First-principles data

Within DFT-PBEsol, CsBeBrCl2 (Cc) (+2.4% uniaxial strain along [100]) is found to have a lowest zone-center optical phonon frequency (negative if imaginary) of 36.24 cm^-1, a one-third of the trace of the high-frequency dielectric tensor of 2.660 and a direction-averaged n(0) of 1.631. orthorhombic LaLuSe3 (Pnma, orthorhombic) was studied in HSEsol, where its lowest zone-center optical phonon frequency (negative if imaginary) equals 26.60 cm^-1. Within DFT-PBEsol, rhombohedral BSiPN4 (R3, rhombohedral) (ε_biax = +4.5% in the (10-10) plane, all other strains zero) is found to have a lowest zone-center optical phonon frequency (negative if imaginary) of 252.3 cm^-1, a one-third of the trace of the high-frequency dielectric tensor of 3.933 and a direction-averaged n(0) of 1.983. Within DFT-PBEsol, orthorhombic GeNb3C3Sn (Amm2, orthorhombic) is found to have a lowest zone-center optical phonon frequency (negative if imaginary) of 68.81 cm^-1. Within PET-OMat-S (machine-learned potential), monoclinic TiSi4C5 (Cm, monoclinic) is found to have a lowest zone-center optical phonon frequency (negative if imaginary) of 142.3 cm^-1. cubic HfTaMo2 (Fm-3m, cubic) was studied in SevenNet-0 (machine-learned potential), where its lowest zone-center optical phonon frequency (negative if imaginary) equals 56.31 cm^-1. Within DFT-PBEsol, tetragonal Sr2NbO4 (I4/mmm, tetragonal) (+2% uniaxial deformation along [110], cell otherwise fixed) is found to have a lowest zone-center optical phonon frequency (negative if imaginary) of 71.16 cm^-1. monoclinic SrCaBi4O8 (Cm, monoclinic) (ε_biax = +2.4% in the (100) plane, all other strains zero) was studied in PET-OMAD-S+D3(BJ) (machine-learned potential), where its lowest zone-center optical phonon frequency (negative if imaginary) equals 30.31 cm^-1.